α-quartz SiO2 in P3221, Nb on Si's site, charge 0, spin 1/2, about C2 symmetry, nucleus: O with 1 Si at 1.61 Å and 1 Nb at 1.90 Å, 1.9 Å from the atom with the most spin, mean of 2 alike / HSE06 / isotropic ¹⁷O hyperfine coupling a: 3.09 MHz / axial ¹⁷O hyperfine coupling b (A∥ = a + 2b): -5.89 MHz / quadrupole coupling eQVzz/h of ¹⁷O: -2.88 MHz / field-gradient asymmetry η: 0.18 / net spin on the atom (in its Voronoi cell): 0.046 electrons / net p spin on the atom (in its PAW sphere): 0.013 electrons
InGaZnO4 in P2/m, interstitial Mg, with its cations ordered, in the lowest form on its migration path / PBEsol (remark: not checked against measurements) / relaxation volume (charge +2, Fermi level at the valence band top): 19.9 Å³ / relaxation volume (charge +2, Fermi level at the conduction band bottom): 26.5 Å³
amorphous HfO2 film surface with an areal OH density of 6.7/nm², reaction BuNH2 → C4H10N* + H* (by N-H scission; BuNH2 = butylamine), A = 1.19 nm² per cell / r²SCAN+rVV10 (remark: one patch of a glass that a learned potential made) / length of the new H-O bond in the product: 0.97 Å / length of the new N-Hf bond in the product: 2.06 Å
bare (111)-oriented copper surface, ordered monolayer of the carboxylic acid C12H25NO2 (R-COOH → RCOO* + ½ H2, R = 11-aminoundecyl), grafting density 5.21 molecules/nm², 2 per simulation cell / optB88-vdW on rev-vdW-DF2 geometries (remark: not checked against measurements; noisy by about 0.05 eV) / work function of the uncoated surface: 5.09 eV
amorphous In-Ga-Zn oxide (In:Ga:Zn = 5:1:3), O atom (bonded to 2 In, 1 Ga and 1 Zn; 3.78 Å from the defect) at an O vacancy (charge 0; the missing O was bonded to 3 In and 1 Zn; nearest metals Zn at 1.6 Å, In at 2.0 Å, In at 2.2 Å, In at 2.4 Å and In at 3.6 Å) / r2SCAN (remark: such values missed their lab check; a learned potential made the glass; it may ionize in a larger cell; the sign means little, as η is near 1) / quadrupole coupling C_Q of ¹⁷O: 1.58 MHz / field-gradient asymmetry η: 0.98
bare (0001)-oriented ruthenium surface, N atom (bonded to 2 C and Al, and to Ru of the surface; one of 3 alike) of intact adsorbed Al(NMe2)3, adsorption density 0.99 nm⁻² / r²SCAN ΔSCF on r²SCAN+rVV10 geometries (remark: not checked against measurements) / core-level N 1s binding-energy shift (relative to N bonded to 2 C and Al in gaseous Al(NMe2)3, after adding the adsorbate-free surface's work function): 0.33 eV / initial-state part of the N 1s shift (relative to N bonded to 2 C and Al in gaseous Al(NMe2)3, after adding the adsorbate-free surface's work function): 2.92 eV / final-state (screening) part of the N 1s shift (relative to N bonded to 2 C and Al in gaseous Al(NMe2)3, after adding the adsorbate-free surface's work function): -2.59 eV
Si(100)-(2×1) with one OH and one H on each dimer (OH all on the same side of the row) and adsorbed RuO4, coverage 0.85 per nm², reacted: split into RuO2 (on Si) and 2 × O (on Si), 2 Ru-O bonds opened / rev-vdW-DF2//r²SCAN+rVV10 (remark: not checked against measurements; other products may be lower) / reactive adsorption energy from the gas (negative if exothermic): -6.75 eV
the gas-phase reaction SnH3(NHMe) → SnH2 + MeNH2 / transition-state theory on r²SCAN-D4//PBE0-D3(BJ) (remark: not checked against measurements) / log10 of the high-pressure rate constant in s⁻¹ (200 °C): -6.1 / log10 of the high-pressure rate constant in s⁻¹ (300 °C): -2.7 / log10 of the high-pressure rate constant in s⁻¹ (400 °C): -0.3
atomic O adsorbed on β-Si3N4(0001) with 6.0 F and 6.0 NH per nm², coverage 0.67 per nm² / r²SCAN+rVV10 (remark: a bond of the surface opens) / deformation energy of the surface: 3.05 eV / interaction energy of the deformed adsorbate and surface: -5.49 eV / nonlocal dispersion term of the adsorption energy: -0.11 eV / zero-point energy change on adsorption: 0.11 eV / highest harmonic wavenumber of the adsorbate: 1089 cm-1